Ru2Al3 (space group I4/mmm, #139), Ta on the Ru site (TaRu), 1 in 10 | rev-vdW-DF2 | average DOS within approximately ±0.4 eV of the Fermi level: 0.297 states/eV per atom